First-principles data

When a surface O atom (bonded to Hf, and to C of the adsorbate; 0.6 Å above the adsorbate-free surface's top heavy atom) beside intact adsorbed Cr(CO)6 on hydroxylated m-HfO2(-111) slab with 2.3 singly coordinated and 2.3 bridge-bonded OH groups per nm² of surface (areal coverage of 0.76 per square nanometer) is calculated with r²SCAN ΔSCF on r²SCAN+rVV10 geometries (remark: its lab check passed, but had no case like this; a bond of the surface opens; less sure, as electrons probably drifted into a level that the hole pulls down), the O 1s BE (vs. E_vac of the adsorbate-free surface, one-point calibration to experiment) is 536.57 eV, the E_B(O 1s) − E_B(substrate O 1s) is 1.37 eV and the final-state relaxation term in BE(O 1s) − BE(substrate O 1s) is 0.56 eV.
When the P–vacancy complex (P_Si–V_N) in β-silicon nitride (3-fold Si-coordinated N site, mean distance 1.74 Å, total magnetic moment 0 μB for q = +2 and 1 μB for q = +1) is calculated with r2SCAN meta-GGA (remark: one charge is never the lowest (negative U); one vibration describes it poorly; such barriers missed their lab check, and real ones can be far lower), the Marcus electron-capture barrier, q = +2 is 1.04 eV, the height of the crossing point above the initial-state minimum in the configuration coordinate diagram, hole capture at q = +1 is 0.07 eV and the hole capture barrier from Marcus theory (initial charge state +1) is 0.00 eV.
We ran optB88-vdW//rev-vdW-DF2 on the dissociation of SiH2I2* into SiH2I* and I* on the Si-terminated C54 TiSi2(111) surface precovered with 10.3 Cl atoms/nm² (1.36 nm² surface supercell) (remark: the same calculation in rev-vdW-DF2 missed its lab check on clean surfaces' barriers; the layer has a lower arrangement that the search missed; the barrier may be too high, as the path starts above the reactants' lowest state; the surface itself rearranges; counts from the reactant's rearranged layer; the top may be too high, as its layer is in a higher form than the reactant's; may include a further rebuilding of the surface; the clean surface was searched harder than the layer; no saddle was found on the path; it binds differently on the clean surface) and found that its gas-referenced peak energy of the proposed pathway relative to that on the bare surface is 1.88 eV.
When the C–Zr complex (C_Al–Zr_Al) in sapphire (alumina) (charge +1, spin 1/2, about C3 symmetry, nucleus: O with 4 Al at 1.84 to 2.00 Å, 3.86 Å from the atom with the most spin, mean of 3 alike) is calculated with DD-PBE0 on HSE06 geometries (remark: this charge is never the stable one), the isotropic hyperfine parameter a for ¹⁷O is -5.93 MHz, the uniaxial hyperfine constant b of the oxygen-17 nucleus (A∥ = a + 2b) is -0.77 MHz, the e²qQ/h for ¹⁷O is 2.65 MHz and the ∫(ρ↑ − ρ↓) dV over the atom's Voronoi cell is 0.004 electrons.
We ran r2SCAN meta-GGA on an In atom (bonded to 5 O; to 6 O without the defect; 2.48 Å from the defect) at an O vacancy (charge +2; the missing O was bonded to 3 In and 1 Ga; nearest metals In at 2.3 Å, In at 2.4 Å, Ga at 2.4 Å, In at 2.5 Å and Ga at 3.7 Å) in amorphous oxide with a metal composition of In:Ga:Zn = 3:2:1 (remark: such values missed their lab check, which had only other elements; a learned potential made the glass) and found that its QCC C_Q for In-115 is 277 MHz and its EFG asymmetry parameter η is 0.20.
We ran rev-vdW-DF2 on gaseous V(acac)3 (from the crystal with space group P21/c) and found that its dipole moment is 0.65 D, its lowest harmonic vibrational frequency is 20 1/cm and its mean V-O bond length is 1.969 angstrom.
When the Si–Ti complex (Si_Hf–Ti_Hf) in zircon-type hafnium silicate (charge +1, spin 1/2, about C1 symmetry, nucleus: Ti with 7 O at 1.88 to 2.17 Å, part of the defect, 5.41 Å from the atom with the most spin) is calculated with DD-PBE0 on HSE06 geometries (remark: transition-metal guests' couplings missed their lab check), the isotropic part of the ⁴⁷Ti hyperfine tensor is 0.08 MHz and the dipolar hyperfine constant T for ⁴⁷Ti (A∥ = a_iso + 2T) is -0.03 MHz.
When a Ti interstitial (Ti_i) in diamond cubic silicon (charge 0, spin 1, about C3v symmetry, nucleus: Si with 4 Si at 2.36 Å, 5.96 Å from the atom with the most spin, mean of 3 alike) is calculated with PBEsol on HSE06 geometries (remark: the ground state is unsure), the ∫(ρ↑ − ρ↓) dV over the atom's Voronoi cell is 0.002 electrons.
When brittle cleavage parallel to the (0001) crystallographic plane of IrAl3 (space group No. 194) (Na3As type structure, separation across a 1.24 Å gap, Al/Al terminations) is calculated with r2SCAN meta-GGA, the broken-bond density is 31.7 per nm² and the longitudinal stiffness coefficient C_nnnn along the plane normal n is 368 GPa.
We ran r²SCAN+rVV10 on a C atom (in C14H18Ru; bonded to 2 C and Ru, and to Ru of the surface) of reacted Ru(EtCp)2 (rearranged) on bare (0001)-oriented ruthenium surface (areal coverage of 0.99 per square nanometer) (remark: other products may be lower) and found that its interatomic distance between bonded C atoms is 1.47 angstrom, its carbon–ruthenium bond length is 2.04 angstrom, its length of the C-Ru bond to the substrate is 2.15 angstrom and its perpendicular height above the outermost heavy atom of the adsorbate-free substrate is 2.0 angstrom.
We ran binary-encounter-Bethe (BEB) theory on Hartree-Fock orbitals with an ωB97M-V threshold on gaseous Sn(acac)2 (name: bis(acetylacetonato)tin) (remark: not checked against measurements) and found that its 10 eV total electron ionisation (EI) cross-section is 0.812 Å² and its 12 eV total electron ionisation (EI) cross-section is 2.02 Å².
We ran r2SCAN meta-GGA on an O atom (bonded to 1 In and 3 Zn; 3.81 Å from the defect) at an O vacancy (charge +2; the missing O was bonded to 2 In and 2 Zn; nearest metals In at 2.4 Å, In at 2.4 Å, Zn at 2.5 Å, Zn at 2.5 Å and Zn at 2.8 Å) in amorphous indium-zinc oxide (1:2 In:Zn) (remark: not checked against measurements; a learned potential made the glass; includes a lasting rearrangement of the glass; without the cell's charged background, about 0.2 eV higher per unit of positive charge; with the core hole its sign may differ) and found that its O 1s binding energy shift in the initial-state approximation, relative to the O mean in the pristine film is -0.17 eV and its ΔE_B(O 1s, initial state) with respect to the same site in the defect-free cell is 0.01 eV.
When a Ga atom (neighbours O at 1.86, 1.89 and 1.94 Å; H at 1.57 Å; nearest metal Ga at 2.78 Å; 1.57 Å from the defect) at an O vacancy holding one H (charge +1; as H on metal; the missing O was bonded to 2 Ga and 1 Zn; nearest metals Ga at 1.8 Å, Zn at 2.0 Å, Ga at 2.8 Å, Zn at 3.3 Å and Ga at 3.5 Å) in amorphous oxide with a metal composition of In:Ga:Zn = 1:3:2 is calculated with r2SCAN meta-GGA (remark: such values missed their lab check; a learned potential made the glass; includes a lasting rearrangement of the glass; the sign means little, as η is near 1), the nuclear quadrupole coupling constant C_Q of ⁷¹Ga is -22.6 MHz and the EFG asymmetry parameter η is 0.90.
When an O atom (bonded to 1 Ga and 2 Zn; 3.03 Å from the defect) at an O vacancy (charge +2; the missing O was bonded to 1 Ga and 2 Zn; nearest metals Zn at 1.8 Å, Zn at 1.8 Å, Ga at 2.9 Å, Zn at 3.1 Å and Zn at 3.5 Å) in amorphous gallium-zinc oxide (1:5 Ga:Zn) is calculated with HSE06 on r²SCAN geometries (remark: such values missed their lab check; a learned potential made the glass), the ¹⁷O QCC (C_Q) is 4.51 MHz.
When an O atom (bonded to 3 In; 2.86 Å from the defect) at interstitial H (charge -1; as H on metal; nearest metals In at 1.9 Å, In at 2.0 Å, In at 2.9 Å, In at 3.1 Å and In at 3.3 Å) in amorphous indium-zinc oxide (5:1 In:Zn) is calculated with r2SCAN meta-GGA (remark: such values missed their lab check; a learned potential made the glass; usually not the lowest form at this charge; includes a lasting rearrangement of the glass), the ¹⁷O QCC (C_Q) is 4.47 MHz and the EFG asymmetry parameter η is 0.65.
We ran HISS + one-dimensional multiphonon theory with HSE06 coupling on Co on the Ti site (Co_Ti) in anatase (titanium dioxide) (spin state with total moment 1 μB for defect charge 0 and 2 μB for defect charge -1, metastable form of the defect at charge -1) (remark: the same atoms are lower as another defect; a lower electronic state was found; the host also self-traps holes; other routes probably dominate; such values missed their lab check badly, and real capture can be far faster) and found that its σ_p(T = 300 K) for direct multiphonon capture of a hole at a defect of charge -1 is 9.2e-17 cm².